## Cu₂InBTeSe₃ (P1)
GGA-PBEsol results
m_e*: 0.08 m0

## CaCdPH (R3̄m)
HSE06 results
calculated smallest direct gap: 2.458 eV

## Hf₄NiSi (I422)
SCAN results
calculated bandgap energy: 0.0 eV

## PdAl₂ (Fm3̄m)
TPSS results
near-Fermi-level density of states (DOS, window half-width ≈ 0.4 eV): 0.404 states/eV per atom

## ordered GaTe₀.₇₅Se₀.₂₅ (P3m1), at 6 GPa
M08-HX results
calculated bandgap energy: 2.5 eV

## ordered Mg₀.₆Hg₀.₄S₀.₂Se₀.₈ (R3m)
PET-OMAD-S (machine-learned potential) results
B_0: 49 GPa

## YScCu₄ (C2/m)
GGA-PBEsol results
atomic volume: 16 Å3/atom

## LiYTe₂ (R3̄m)
LDA (VWN) results
directional harmonic mean hole mass ⟨1/m_h*⟩⁻¹: 0.468 m0

## Rb2CuF5 (P4/mmm)
PBEsol+D3(BJ) results
remark: not the ground state
magnetic moment per atom: 0.1 Bohr magnetons per atom

## RuW2AlN4 (P3m1)
GGA-PBEsol results
B_0: 266 GPa

## BaCu₃O₄ (Cmmm)
r2SCAN+rVV10 results
magnetic moment per atom: 0.1 Bohr magnetons per atom

## AgAl₂S₃I (Cm)
optB88-vdW results
calculated smallest direct gap: 1.980 eV